Simulation summary

1. ZrSeTe [P3m1], two-dimensional (2D) nanosheet, 4-layer-thick film: PBE+D3(BJ) density of states within about 0.2 eV of the Fermi level 0.250 states/eV per atom